Calculated properties

Task: estimate the transition-state theory on r2SCAN+rVV10 result for the reaction SiH3Cl(g) → SiH2Cl* + H* (dissociative adsorption; SiH2Cl goes to the Ge atom and H to the Si atom) at the two atoms of one dimer (bare Si and bare Ge) on otherwise H-covered Si(001)-2×1 (2.36 nm² cell) (remark: this method missed its lab check on barriers).
Answer: log10 of the rate of crossing the barrier in s⁻¹ (from the gas at 1 Torr, per free site, 400 °C) 3.5, log10 of the rate of crossing the barrier in s⁻¹ (from the gas at 1 Torr, per free site, 600 °C) 3.2, log10 of the rate of crossing the barrier in s⁻¹ (from the gas at 1 Torr, per free site, 800 °C) 3.0, log10 of the rate of crossing the barrier in s⁻¹ (from the gas at 1 Torr, per free site, 1000 °C) 2.9, log10 of the rate constant of crossing the barrier in s⁻¹ (from the adsorbed state, 400 °C) 11.2 and log10 of the rate constant of crossing the barrier in s⁻¹ (from the adsorbed state, 600 °C) 11.5

Q: What does RPBE//rev-vdW-DF2 give for the loss of one H atom from adsorbed N$_2$H$_4$ to the Mo(110) surface, leaving NH$_2$NH* and H*, at a NH precoverage of 12.5 per nm² (in-plane cell area 1.12 nm²) (remark: the barrier may be too high, as the path starts above the reactants' lowest state; any barrier to entering the layer is left out)?
A: The energy of the transition state relative to the gas-phase reactant is 1.50 eV.

Q: What does scalar-relativistic LDA give for a pair of neutral Ga and Zr atoms in vacuum (lowest electronic state found, classical scattering, repulsive part of the potential, vs. center-of-mass energy) (remark: not checked against measurements)?
A: The momentum-transfer cross section (at 100 eV) is 4.21 Å², the momentum-transfer cross section (at 300 eV) is 2.59 Å², the momentum-transfer cross section (at 1000 eV) is 1.42 Å² and the momentum-transfer cross section (at 3000 eV) is 0.758 Å².

Q: What does HSE give for an interstitial H atom near the interface of Al2O3 with Al0.25Ga0.75N(0001) (amorphous Al2O3 side of interface 1, 5.0 Å in, Al0.25Ga0.75N Ga face (0001), bonds to 1 O when q = +1, to 2 Al when q = -1) (remark: one site in one model; its depth differs with its charge; this method missed its lab check)?
A: The transition level above valence band of Al0.25Ga0.75N (+1/-1) is 3.14 eV, the transition level below conduction band of Al0.25Ga0.75N (+1/-1) is 0.57 eV, the transition level above valence band of amorphous Al2O3 (+1/-1) is 3.76 eV and the transition level below conduction band of amorphous Al2O3 (+1/-1) is 1.67 eV.

Task: estimate the LAK on r2SCAN geometries result for an In atom (neighbours O at 2.05, 2.07, 2.17, 2.23 and 2.29 Å; nearest metal Zn at 3.08 Å; 2.73 Å from the defect) at interstitial H (charge +1; as a hydroxyl; nearest metals Zn at 2.4 Å, In at 2.5 Å, In at 2.6 Å, In at 2.7 Å and In at 2.7 Å) in amorphous In-Ga-Zn-O (In:Ga:Zn = 4:1:1) (remark: such values missed their lab check, which had only other elements; a learned potential made the glass).
Answer: quadrupole coupling C_Q of ¹¹⁵In 317 MHz and field-gradient asymmetry η 0.88

Q: What does PBE0-D3(BJ)//ωB97X-D3(BJ) give for the gas-phase dissociative ionization e⁻ + SiMe2Br → SiMeBr⁺ + CH3 + 2 e⁻ (remark: not checked against measurements)?
A: The thermochemical threshold energy at 0 K is 10.83 eV.

Q: What does PBE0-D3(BJ)//ωB97X-D3(BJ) give for the reaction ZrOCl(g) → ZrCl(g) + O(g) (remark: not checked against measurements; a ground state's spin is unsure)?
A: The bond dissociation energy at 0 K is 7.63 eV.

Q: What does PBE0-D3(BJ) give for gaseous NiCl2(PH3) (remark: a ground state's spin is unsure)?
A: The energy of the broken-symmetry singlet relative to the triplet is 28.1 kJ/mol.

Q: What does CCSD(T)//ωB97X-D3(BJ) give for the gas-phase dissociative electron attachment e⁻ + CrOCl2 → CrOCl + Cl⁻ (remark: not checked against measurements; some of this molecule's thresholds have a large triples correction)?
A: The thermochemical threshold energy at 0 K is 0.22 eV.

Q: What does ωB97M-V without VV10//ωB97X-D3(BJ) give for gaseous HSCH2CH2SH (name: 1,2-ethanedithiol) (remark: not checked against measurements)?
A: The mean static electronic polarizability is 10.3 Å³.

Task: estimate the rev-vdW-DF2 result for the reaction Ir(cyclo[C(CHCH3)CHCHCHCH])(cod)* → Ir(cod)* + cyclo[C(CHCH3)CHCHCHCH]* on Ir(111) (cod: 1,5-cyclooctadiene).
Answer: Ir-C distance in the transition state (breaking bond) 2.54 Å, magnitude of the transition state's imaginary frequency (rigid slab) 203 cm-1, net Bader charge on the adsorbate in the transition state 0.06 e and zero-point correction to the forward barrier -0.06 eV

Task: estimate the HSE06 on r2SCAN geometries result for InGaZnO4 (R3m) with Sb on 25% of the Zn sites (3.1×10²¹ cm⁻³) (crystal with Ga and Zn in separate layers, periodic array of neutral dopants, at the undoped r2SCAN lattice, site symmetry m, no spin-orbit coupling) (remark: not checked against measurements).
Answer: shift on doping of the lowest level into which the conduction band edge splits -2.118 eV, spectral weight of the lowest level into which the conduction band edge splits 44 %, shift on doping of the second-lowest level into which the conduction band edge splits 0.627 eV and spectral weight of the second-lowest level into which the conduction band edge splits 52 %

Q: What does transition-state theory on r2SCAN+rVV10 give for the reaction Mo(cht)(CO)3 → C10H7MoO3* + H* (by C-H scission; Mo(cht)(CO)3 = tricarbonyl(cycloheptatriene)molybdenum) on clean Ru(0001) surface (surface cell area 1.01 nm², p = 10 Pa) (remark: this method missed its lab check on sticking probabilities; other bonds change too)?
A: The log10 of the reverse rate constant in s⁻¹ (250 °C) is 5.4.

Task: estimate the dielectric-dependent range-separated hybrid r2SCAN result for W adsorbed on free-standing single-layer 2H-WS2 (remark: the same atoms are lower as another defect; such values missed their lab check).
Answer: transition level above valence band (+1/0) 1.07 eV, transition level below conduction band (+1/0) 1.86 eV, transition level relative to the vacuum level (+1/0) -5.36 eV, transition level above valence band (0/-1) 2.37 eV, transition level below conduction band (0/-1) 0.55 eV and transition level relative to the vacuum level (0/-1) -4.06 eV

Q: What does GGA-PBEsol give for gold diffusion in bulk face-centered cubic copper (remark: the same calculation in r2SCAN missed its lab check)?
A: The activation energy including any defect formation is 1.93 eV.

Task: estimate the PBE0-D3(BJ)//ωB97X-D3(BJ) result for dissociative electron ionisation of an isolated ZnClI molecule into ZnI⁺, atomic chlorine and 2 outgoing electrons (remark: not checked against measurements).
Answer: thermochemical threshold energy at 0 K 12.59 eV

Task: estimate the PBEsol on rescaled r2SCAN geometries (VASP) result for Ag in an interstitial site at the intrinsic (111) stacking fault in Si in Fd-3m (+1 charge state, referenced to its preferred site in the bulk) (remark: not checked against measurements).
Answer: site energy (1.6 Å from the fault's middle, beside 6 Si) -0.217 eV

Q: What does r2SCAN+rVV10 give for a C atom (in CH3Ga; bonded to 3 H and Ga) of reacted GaMe3 (split into CH3Ga (on Co) and 2 × CH3 (on Co)) on clean Co(0001) surface (adsorbed at an areal density of 1.19/nm²) (remark: other products may be lower)?
A: The bond length C-H is 1.09 Å, the bond length C-Ga is 1.95 Å and the height above the adsorbate-free surface's top heavy atom is 3.9 Å.

Q: What does LAK on r2SCAN geometries give for the 4H polytype of SiC (P6₃mc) in which boron occupies 1.56% of the silicon sites (7.6×10²⁰ dopants per cm³) (neutral dopant in a periodic supercell, hexagonal site with 4 C neighbors, undoped r2SCAN lattice parameters, 3m site symmetry, without SOC) (remark: the same calculation in HSE06 missed its lab check; another form is close in energy, and other methods may prefer it)?
A: The optical effective mass of the holes is 1.09 m_e and the unscreened plasma energy is 0.977 eV.

Task: estimate the rev-vdW-DF2 result for the NHN adsorbate on an ε-TaN(10-11) slab with N termination (remark: this method missed its lab check).
Answer: formation energy (against NH3(g) and H2(g)) -0.74 eV

Q: What does r2SCAN+rVV10 give for one H2O molecule in amorphous SiOₓ with x = 1.75 (modelled as Si40O70) (at one cell's lowest site, centred 2.5 Å from the nearest atom of the undisturbed glass, closest contact H to O 1.88 Å, at rest) (remark: the glass is a bond-switching model)?
A: The harmonic wavenumber of the guest with the glass held still (highest mode) is 3760 cm-1, the harmonic wavenumber of the guest with the glass held still (2nd highest mode) is 3660 cm-1, the harmonic wavenumber of the guest with the glass held still (3rd highest mode) is 1610 cm-1, the harmonic wavenumber of the guest with the glass held still (4th highest mode) is 550 cm-1, the harmonic wavenumber of the guest with the glass held still (5th highest mode) is 440 cm-1 and the harmonic wavenumber of the guest with the glass held still (6th highest mode) is 420 cm-1.

Q: What does r²SCAN give for the (111) intrinsic stacking fault in Au in Fm-3m (remark: rough)?
A: The expansion normal to the fault is 0.04 Å.

Task: estimate the r2SCAN+rVV10//rev-vdW-DF2 result for the conversion of adsorbed Cp to adsorbed CHCHCHCHCH on Rh(111) (remark: not checked against measurements; the slab's lower magnetic state isn't used).
Answer: reaction energy (each species adsorbed separately) 0.31 eV

Task: estimate the HSE06 + Boltzmann transport with a constant relaxation time result for L12 LaSn3 in Pm-3m (r2SCAN structure) (remark: the same calculation in r2SCAN missed its lab check on Hall coefficients for a constant mean free path).
Answer: ordinary weak-field Hall coefficient at 295 K (negative if electron-like) -0.398 ×10⁻¹⁰ m³/C